Relaxed structures from a DFT study of interstitial Ta at the 90° Shockley partial in Si (Fd-3m)

They can include metastable forms and reference structures, such as a clean host or a free molecule. Learned potentials proposed many of the starting structures, and made any amorphous part.

The defect in the dipole's cell (Si576Ta, charge -3, net moment 2 μB), relaxed in r2SCAN:
577
Lattice="18.8433 -18.9121 -0.0004 21.0148 18.9121 -0.0003 0 0 15.3992" pbc="T T T"
Si 16.567 -15.341 0.038
Si 16.462 -12.983 0.018
Si 23.084 -12.991 0.039
Si 18.674 -12.198 0.023
Si 25.257 -12.157 0.043
Si 11.925 -9.852 0.013
Si 25.216 -9.823 0.007
Si 20.844 -9.046 -0.001
Si 7.476 -6.654 0.032
Si 9.704 -5.785 0.033
Si 31.808 -2.827 -0.001
Si 27.825 0.491 0.006
Si 35.375 2.768 0.031
Si 30.754 3.355 0.014
Si 30.725 5.78 0.012
Si 32.952 6.662 0.016
Si 26.255 9.062 0.003
Si 28.494 9.859 0.016
Si 21.755 12.217 0.012
Si 17.348 13.002 0.002
Si 23.97 13.006 0.026
Si 17.262 15.353 0.019
Si 19.438 16.163 0.034
Si 21.011 -16.15 0.064
Si 9.697 -3.368 0.055
Si 5.074 -2.746 0.075
Si 31.667 -0.432 0.057
Si 38.019 -0.383 0.069
Si 2.494 0.405 0.121
Si 35.795 0.423 0.059
Si 8.645 2.894 0.122
Si 4.344 3.569 0.08
Si 23.877 15.365 0.05
Si 4.743 -0.39 0.206
Si 9.1 0.613 0.498
Si 11.354 0.613 1.469
Si 15.739 -0.398 1.734
Si 13.143 -3.476 1.837
Si 15.437 -2.743 1.846
Si 17.99 0.395 1.805
Si 18.282 2.743 1.847
Si 11.775 2.899 1.802
Si 13.988 3.592 1.828
Si 13.099 -13.011 1.945
Si 15.322 -12.204 1.94
Si 15.289 -9.837 1.919
Si 21.934 -9.848 1.929
Si 28.515 -9.794 1.894
Si 17.518 -9.053 1.918
Si 10.809 -9.027 1.94
Si 24.128 -9.042 1.93
Si 30.737 -6.771 1.923
Si 17.545 -6.692 1.891
Si 24.135 -6.702 1.907
Si 10.822 -6.622 1.948
Si 32.921 -5.965 1.909
Si 13.077 -5.855 1.882
Si 19.774 -5.899 1.895
Si 26.337 -5.935 1.904
Si 26.394 -3.604 1.896
Si 32.86 -3.633 1.923
Si 19.879 -3.542 1.872
Si 35.007 -2.758 1.941
Si 22.11 -2.734 1.882
Si 22.356 -0.382 1.864
Si 24.596 0.423 1.89
Si 24.951 2.764 1.891
Si 27.246 3.518 1.933
Si 20.514 3.555 1.868
Si 14.053 5.932 1.863
Si 20.631 5.914 1.887
Si 27.327 5.888 1.928
Si 29.596 6.624 1.934
Si 16.259 6.704 1.879
Si 22.862 6.71 1.901
Si 9.688 6.8 1.879
Si 16.28 9.049 1.902
Si 29.608 9.029 1.939
Si 22.899 9.071 1.917
Si 11.899 9.819 1.891
Si 18.478 9.857 1.909
Si 25.13 9.857 1.929
Si 18.442 12.21 1.928
Si 25.108 12.227 1.948
Si 20.641 13.007 1.94
Si 17.701 -16.14 1.971
Si 19.896 -15.348 1.983
Si 19.786 -12.994 1.954
Si 21.982 -12.2 1.959
Si 6.321 -5.881 1.961
Si 6.252 -3.509 1.991
Si 28.588 -2.874 1.964
Si 8.47 -2.643 2.012
Si 1.434 -0.394 2.041
Si 34.779 -0.394 1.994
Si 39.054 0.415 2.01
Si 31.988 2.659 1.963
Si 5.441 2.767 2.015
Si 34.196 3.534 1.955
Si 7.57 3.66 2.035
Si 7.508 5.992 1.974
Si 20.544 15.362 1.961
Si 22.74 16.156 1.98
Si 32.561 0.339 2.061
Si 5.808 0.418 2.156
Si 29.347 -0.591 2.352
Si 8.085 -0.305 2.357
Si 12.383 -0.304 3.457
Si 14.671 0.4 3.638
Si 19.047 -0.401 3.744
Si 14.998 2.745 3.746
Si 18.628 -9.843 3.848
Si 14.158 -9.053 3.84
Si 20.841 -9.049 3.85
Si 27.413 -9.047 3.823
Si 14.186 -6.673 3.811
Si 20.864 -6.691 3.825
Si 27.407 -6.728 3.827
Si 29.621 -6.032 3.837
Si 16.436 -5.905 3.811
Si 23.075 -5.887 3.83
Si 16.535 -3.544 3.779
Si 23.173 -3.531 3.812
Si 18.789 -2.752 3.791
Si 25.392 -2.742 3.822
Si 12.025 -2.647 3.753
Si 31.324 -0.595 3.833
Si 25.671 -0.391 3.802
Si 21.28 0.418 3.776
Si 28.365 2.665 3.846
Si 21.594 2.765 3.796
Si 17.219 3.537 3.774
Si 23.85 3.563 3.814
Si 10.775 3.753 3.75
Si 17.327 5.894 3.8
Si 23.965 5.923 3.828
Si 10.781 6.059 3.792
Si 12.999 6.74 3.792
Si 19.54 6.702 3.814
Si 26.214 6.701 3.848
Si 13 9.062 3.813
Si 19.572 9.06 3.832
Si 15.194 9.848 3.824
Si 21.787 9.856 3.845
Si 15.16 12.187 3.846
Si 21.011 -16.151 3.916
Si 16.558 -15.348 3.891
Si 16.456 -12.99 3.87
Si 23.083 -12.993 3.89
Si 18.669 -12.201 3.874
Si 25.255 -12.158 3.894
Si 11.921 -9.858 3.863
Si 25.216 -9.824 3.858
Si 7.477 -6.654 3.882
Si 9.705 -5.783 3.884
Si 29.645 -3.725 3.854
Si 9.698 -3.367 3.904
Si 31.792 -2.887 3.852
Si 5.075 -2.746 3.926
Si 37.993 -0.387 3.936
Si 27.926 0.322 3.928
Si 35.755 0.405 3.946
Si 35.365 2.755 3.888
Si 30.715 3.365 3.866
Si 4.344 3.567 3.93
Si 30.71 5.782 3.861
Si 32.941 6.655 3.867
Si 26.251 9.074 3.857
Si 28.494 9.858 3.866
Si 21.756 12.215 3.863
Si 17.341 13.006 3.854
Si 23.971 13.005 3.876
Si 17.244 15.357 3.874
Si 23.879 15.364 3.901
Si 19.425 16.163 3.886
Si 2.496 0.404 3.978
Si 8.648 2.891 3.971
Si 4.746 -0.39 4.059
Si 9.107 0.611 4.344
Si 11.36 0.614 5.316
Si 15.74 -0.398 5.589
Si 28.516 -9.799 5.742
Si 30.729 -6.788 5.748
Si 17.54 -6.697 5.741
Si 13.076 -5.856 5.731
Si 19.769 -5.902 5.745
Si 26.346 -5.916 5.747
Si 26.423 -3.579 5.74
Si 13.142 -3.476 5.687
Si 19.874 -3.544 5.722
Si 15.437 -2.743 5.698
Si 22.103 -2.733 5.732
Si 22.341 -0.379 5.701
Si 17.988 0.393 5.665
Si 24.574 0.414 5.706
Si 18.282 2.742 5.7
Si 24.947 2.757 5.736
Si 11.777 2.9 5.651
Si 13.99 3.592 5.677
Si 20.513 3.555 5.723
Si 14.055 5.932 5.713
Si 20.63 5.913 5.74
Si 16.26 6.704 5.724
Si 9.687 6.797 5.729
Si 16.28 9.05 5.744
Si 11.9 9.809 5.739
Si 17.7 -16.143 5.82
Si 19.895 -15.349 5.833
Si 13.08 -13.037 5.793
Si 19.785 -12.994 5.804
Si 15.306 -12.219 5.789
Si 21.982 -12.198 5.809
Si 15.281 -9.848 5.768
Si 21.937 -9.845 5.778
Si 17.511 -9.06 5.768
Si 10.807 -9.028 5.79
Si 24.131 -9.036 5.779
Si 24.145 -6.693 5.756
Si 10.822 -6.623 5.798
Si 32.903 -5.959 5.772
Si 6.322 -5.882 5.811
Si 32.847 -3.623 5.796
Si 6.254 -3.51 5.84
Si 28.619 -2.831 5.756
Si 34.984 -2.744 5.794
Si 29.022 -0.525 5.815
Si 34.589 -0.395 5.821
Si 32.248 0.263 5.849
Si 31.929 2.634 5.793
Si 27.246 3.508 5.757
Si 34.158 3.499 5.801
Si 27.323 5.88 5.769
Si 7.508 5.989 5.823
Si 29.59 6.622 5.786
Si 22.861 6.709 5.755
Si 29.606 9.027 5.791
Si 22.899 9.071 5.77
Si 18.477 9.856 5.757
Si 25.128 9.861 5.783
Si 18.44 12.21 5.776
Si 25.108 12.229 5.799
Si 20.64 13.006 5.788
Si 20.541 15.361 5.807
Si 22.738 16.154 5.828
Si 8.471 -2.644 5.861
Si 1.429 -0.397 5.894
Si 39.046 0.411 5.862
Si 5.442 2.766 5.865
Si 7.571 3.659 5.883
Si 5.818 0.418 6.005
Si 8.094 -0.305 6.205
Si 12.383 -0.302 7.309
Si 14.667 0.399 7.49
Si 29.622 -3.758 7.649
Si 16.536 -3.544 7.63
Si 18.791 -2.752 7.644
Si 12.026 -2.645 7.604
Si 19.059 -0.401 7.602
Si 25.593 -0.388 7.642
Si 27.817 0.324 7.587
Si 21.298 0.414 7.636
Si 14.997 2.745 7.597
Si 21.598 2.763 7.649
Si 17.217 3.539 7.625
Si 10.775 3.752 7.6
Si 17.324 5.897 7.649
Si 10.781 6.058 7.642
Si 13 6.738 7.643
Si 16.55 -15.353 7.735
Si 16.451 -12.994 7.717
Si 23.084 -12.993 7.738
Si 18.665 -12.204 7.722
Si 25.255 -12.159 7.742
Si 11.918 -9.862 7.712
Si 18.627 -9.845 7.696
Si 25.216 -9.826 7.706
Si 14.155 -9.056 7.689
Si 20.84 -9.05 7.698
Si 27.411 -9.05 7.669
Si 7.477 -6.654 7.732
Si 14.185 -6.675 7.661
Si 20.863 -6.693 7.674
Si 27.406 -6.732 7.666
Si 29.624 -6.057 7.664
Si 16.435 -5.906 7.661
Si 23.073 -5.887 7.677
Si 9.704 -5.784 7.733
Si 23.17 -3.533 7.661
Si 31.74 -2.853 7.715
Si 25.385 -2.742 7.658
Si 35.681 0.392 7.744
Si 28.338 2.65 7.676
Si 35.354 2.75 7.726
Si 30.697 3.348 7.71
Si 23.856 3.555 7.665
Si 30.703 5.771 7.713
Si 23.967 5.917 7.679
Si 32.934 6.648 7.715
Si 19.538 6.702 7.665
Si 26.217 6.694 7.693
Si 13 9.058 7.662
Si 19.571 9.06 7.681
Si 26.252 9.069 7.706
Si 15.197 9.837 7.67
Si 21.786 9.857 7.694
Si 28.494 9.859 7.717
Si 15.163 12.17 7.685
Si 21.756 12.215 7.711
Si 17.337 13.007 7.698
Si 23.971 13.005 7.726
Si 17.245 15.36 7.712
Si 23.878 15.363 7.749
Si 19.423 16.162 7.731
Si 21.014 -16.152 7.763
Si 9.698 -3.368 7.755
Si 5.075 -2.747 7.774
Si 31.173 -0.57 7.824
Si 37.945 -0.391 7.762
Si 2.508 0.404 7.818
Si 8.647 2.892 7.821
Si 4.345 3.568 7.779
Si 4.754 -0.391 7.905
Si 9.105 0.612 8.197
Si 11.357 0.614 9.167
Si 29.029 -0.559 9.322
Si 15.738 -0.398 9.439
Si 13.142 -3.476 9.537
Si 15.436 -2.743 9.548
Si 17.988 0.395 9.515
Si 18.282 2.743 9.55
Si 11.776 2.9 9.502
Si 13.989 3.592 9.529
Si 13.086 -13.028 9.64
Si 15.311 -12.214 9.637
Si 15.284 -9.844 9.617
Si 21.939 -9.842 9.627
Si 28.516 -9.797 9.589
Si 17.513 -9.057 9.617
Si 10.808 -9.028 9.639
Si 24.134 -9.032 9.627
Si 30.728 -6.782 9.588
Si 17.543 -6.695 9.59
Si 24.15 -6.688 9.603
Si 10.822 -6.623 9.647
Si 32.911 -5.975 9.606
Si 13.076 -5.856 9.581
Si 19.772 -5.901 9.595
Si 26.354 -5.913 9.588
Si 26.427 -3.573 9.579
Si 32.86 -3.646 9.61
Si 19.877 -3.542 9.574
Si 28.639 -2.86 9.551
Si 34.993 -2.756 9.638
Si 22.107 -2.732 9.584
Si 22.357 -0.38 9.573
Si 24.597 0.412 9.589
Si 31.95 2.641 9.639
Si 24.952 2.755 9.594
Si 27.251 3.501 9.601
Si 34.172 3.512 9.646
Si 20.514 3.555 9.572
Si 14.054 5.932 9.565
Si 20.63 5.913 9.59
Si 27.326 5.875 9.615
Si 29.591 6.623 9.635
Si 16.259 6.704 9.576
Si 22.861 6.709 9.603
Si 9.687 6.798 9.578
Si 16.279 9.049 9.595
Si 29.606 9.028 9.64
Si 22.899 9.07 9.618
Si 11.899 9.814 9.587
Si 18.477 9.856 9.606
Si 25.129 9.859 9.632
Si 18.44 12.21 9.62
Si 25.108 12.228 9.649
Si 20.639 13.006 9.635
Si 17.7 -16.142 9.662
Si 19.896 -15.348 9.679
Si 19.787 -12.992 9.651
Si 21.984 -12.197 9.657
Si 6.322 -5.882 9.662
Si 6.253 -3.51 9.69
Si 8.471 -2.644 9.711
Si 1.433 -0.396 9.722
Si 34.638 -0.403 9.685
Si 32.343 0.284 9.689
Si 39.051 0.412 9.671
Si 5.442 2.766 9.714
Si 7.57 3.659 9.734
Si 7.508 5.99 9.673
Si 20.542 15.361 9.652
Si 22.739 16.155 9.674
Si 5.815 0.418 9.855
Si 8.09 -0.305 10.056
Si 12.38 -0.304 11.158
Si 28.048 0.306 11.319
Si 14.666 0.4 11.34
Si 14.997 2.745 11.448
Si 10.775 3.753 11.45
Si 18.631 -9.84 11.545
Si 14.16 -9.05 11.538
Si 20.844 -9.046 11.548
Si 27.417 -9.042 11.516
Si 14.187 -6.671 11.51
Si 20.869 -6.688 11.523
Si 27.414 -6.72 11.511
Si 29.628 -6.021 11.501
Si 16.437 -5.904 11.51
Si 23.081 -5.883 11.525
Si 29.664 -3.709 11.481
Si 16.537 -3.543 11.479
Si 23.185 -3.526 11.507
Si 18.791 -2.751 11.494
Si 25.408 -2.736 11.499
Si 12.023 -2.647 11.453
Si 19.055 -0.4 11.453
Si 25.745 -0.391 11.47
Si 21.292 0.416 11.487
Si 28.392 2.661 11.506
Si 21.597 2.764 11.5
Si 17.217 3.539 11.475
Si 23.854 3.56 11.514
Si 17.325 5.896 11.499
Si 23.966 5.921 11.529
Si 10.781 6.059 11.491
Si 12.998 6.742 11.494
Si 19.538 6.703 11.514
Si 26.218 6.692 11.538
Si 12.999 9.065 11.51
Si 19.571 9.061 11.53
Si 15.196 9.842 11.522
Si 21.786 9.857 11.544
Si 15.165 12.177 11.534
Si 17.344 13.002 11.547
Si 21.012 -16.15 11.612
Si 16.563 -15.345 11.582
Si 16.459 -12.986 11.565
Si 23.084 -12.99 11.588
Si 18.672 -12.199 11.571
Si 25.257 -12.155 11.591
Si 11.924 -9.854 11.561
Si 25.219 -9.82 11.555
Si 7.477 -6.655 11.583
Si 9.704 -5.784 11.583
Si 9.697 -3.368 11.605
Si 31.825 -2.907 11.559
Si 5.075 -2.746 11.623
Si 38.01 -0.386 11.593
Si 35.78 0.411 11.561
Si 35.37 2.759 11.571
Si 30.733 3.372 11.554
Si 4.344 3.569 11.628
Si 30.718 5.787 11.561
Si 32.947 6.66 11.564
Si 26.253 9.068 11.555
Si 28.494 9.858 11.567
Si 21.755 12.216 11.56
Si 23.97 13.006 11.575
Si 17.251 15.353 11.56
Si 23.878 15.364 11.597
Si 19.43 16.162 11.577
Si 31.453 -0.607 11.693
Si 2.496 0.404 11.663
Si 8.647 2.892 11.671
Si 4.745 -0.39 11.753
Si 9.104 0.611 12.047
Si 29.397 -0.6 12.964
Si 11.356 0.615 13.017
Si 15.738 -0.398 13.289
Si 28.516 -9.793 13.437
Si 30.737 -6.766 13.42
Si 17.547 -6.69 13.439
Si 13.077 -5.855 13.431
Si 19.777 -5.897 13.443
Si 26.34 -5.931 13.435
Si 26.399 -3.599 13.433
Si 13.142 -3.475 13.387
Si 19.884 -3.539 13.421
Si 28.598 -2.88 13.37
Si 15.437 -2.743 13.398
Si 22.118 -2.732 13.43
Si 22.39 -0.382 13.398
Si 17.986 0.395 13.365
Si 24.648 0.416 13.39
Si 18.281 2.744 13.4
Si 24.961 2.761 13.436
Si 11.775 2.901 13.351
Si 27.26 3.494 13.429
Si 13.988 3.593 13.378
Si 20.513 3.556 13.422
Si 14.053 5.934 13.414
Si 20.63 5.914 13.439
Si 16.259 6.704 13.425
Si 9.688 6.801 13.428
Si 16.281 9.049 13.444
Si 11.899 9.822 13.436
Si 17.702 -16.139 13.514
Si 19.897 -15.347 13.53
Si 13.102 -13.007 13.49
Si 19.787 -12.992 13.502
Si 15.325 -12.202 13.487
Si 21.983 -12.199 13.507
Si 15.291 -9.835 13.467
Si 21.936 -9.846 13.477
Si 17.519 -9.051 13.466
Si 10.81 -9.026 13.489
Si 24.13 -9.04 13.476
Si 24.138 -6.7 13.455
Si 10.822 -6.623 13.497
Si 32.928 -5.978 13.474
Si 6.32 -5.881 13.511
Si 32.876 -3.649 13.49
Si 6.251 -3.509 13.54
Si 35.016 -2.76 13.493
Si 34.808 -0.393 13.509
Si 32.601 0.347 13.48
Si 39.056 0.415 13.534
Si 31.993 2.663 13.475
Si 34.201 3.538 13.496
Si 27.335 5.872 13.456
Si 7.508 5.993 13.522
Si 29.599 6.622 13.485
Si 22.861 6.71 13.453
Si 29.609 9.028 13.491
Si 22.898 9.072 13.469
Si 18.478 9.856 13.456
Si 25.129 9.858 13.481
Si 18.443 12.21 13.472
Si 25.108 12.227 13.499
Si 20.641 13.007 13.486
Si 20.544 15.363 13.503
Si 22.741 16.156 13.525
Si 8.469 -2.644 13.561
Si 1.435 -0.394 13.579
Si 5.441 2.767 13.564
Si 7.57 3.661 13.583
Si 5.809 0.418 13.705
Si 8.086 -0.305 13.906
Si 12.379 -0.302 15.009
Si 14.663 0.399 15.187
Si 16.54 -3.541 15.328
Si 18.795 -2.75 15.34
Si 12.025 -2.645 15.304
Si 19.069 -0.4 15.292
Si 21.314 0.413 15.321
Si 14.996 2.745 15.296
Si 21.601 2.763 15.345
Si 17.215 3.54 15.324
Si 10.774 3.754 15.3
Si 17.324 5.898 15.35
Si 10.78 6.06 15.342
Si 12.997 6.746 15.343
Si 18.631 -9.839 15.396
Si 14.162 -9.049 15.389
Si 27.416 -9.05 15.369
Si 14.188 -6.67 15.36
Si 20.867 -6.688 15.373
Si 27.385 -6.727 15.369
Si 29.626 -6.113 15.372
Si 16.439 -5.902 15.36
Si 23.079 -5.884 15.377
Si 29.668 -3.817 15.373
Si 23.183 -3.528 15.36
Si 25.406 -2.741 15.363
Ta 29.402 -1.322 15.362
Si 25.634 -0.376 15.357
Si 28.375 2.759 15.394
Si 23.858 3.557 15.361
Si 23.969 5.918 15.376
Si 19.538 6.704 15.364
Si 26.224 6.682 15.388
Si 12.998 9.07 15.361
Si 19.571 9.062 15.382
Si 15.201 9.832 15.374
Si 21.785 9.858 15.394
Si 15.174 12.163 15.393
